Task: estimate the non-SCC DFTB+LJ (tight binding) result for a nanosheet of BN (space group P-6m2) (2-layer slab).
Answer: effective mass of electrons 0.53 m0